Formula & Symmetry & System & Method & Remark & Result \\
\hline
CuAu-I ordered InGaAs2 & P-4m2 & S on As's site next to Si on Ga's site, an ordered alloy & HSE06 & - & pair binding energy ((S$_{As}$–Si$_{Ga}$)$^{2+}$ from S$_{As}^{+}$ + Si$_{Ga}^{+}$, positive if bound) -0.52 eV \\
ordered Hf$_{0.5}$Zr$_{0.5}$O$_2$ & No. 7 & La$_{Hf}$-Ta$_{Hf}$ associate, compositionally ordered alloy & HSE06 & another spin is within 0.1 eV & net magnetic moment of the defect with charge -2 0 Bohr magnetons \\
Rb$_{5}$LiO$_{2}$Te & P4/mmm & Rb vacancy defect, 1a site (0, 0, 0), most favorable growth conditions for the defect & r²SCAN+rVV10 with HSE06 band edges & further charges may be stable & defect formation energy at the valence band maximum (q = 0) 1.79 eV; defect formation energy at the valence band maximum (q = -1) 2.42 eV \\
Rb$_2$NaAl$_6$F$_{21}$ (rubidium sodium aluminum fluoride) & No. 5 & F$_{i}$ center & r²SCAN with HSE06 band edges & By its imaginary polar vibration the perfect crystal would distort at 0 K, and these numbers are for the undistorted form & E$_{ZPL}$ (electron capture, initial charge 0) 5.07 eV; Franck–Condon relaxation energy on electron trapping by the 0 charge state 2.05 eV; vertical emission energy for radiative electron capture by the 0 state 3.02 eV; emission bandwidth at 300 K for electron capture by a center of charge 0 0.91 eV \\
indium sesquioxide & No. 206 & Ti–vacancy pair moving on the In sublattice, bixbyite, -2 charge state & r2SCAN & The lowest form's or the saddle's largest moves, in the smaller cell and then in HSE06, add up to over 0.8 Å, so HSE06's value is less sure & 3D migration barrier 2.62 eV; maximum E$_{saddle}$ among steps that move the dopant 2.62 eV \\
IGZO & No. 160 & Ti$_{i}$ center & r²SCAN with HSE06 band edges & further charges may be stable & unpaired-electron count n$_{unp}$ at a net charge of +4 0.00; unpaired-electron count n$_{unp}$ at a net charge of +3 1 \\
Ba2In & Pnma & dilute Cu solute & r2SCAN & it replaces In; with a chemical potential of -1.0 eV for the replaced atom & solution energy E$_{sol}$ (elemental solute reference) 0.41 eV \\
MnCu4In & P63mc & - & r2SCAN & - & first-neighbor distance r(Cu–Cu) 2.42 Å; shortest Cu–In distance 2.82 Å; shortest Mn–Cu distance 2.84 Å \\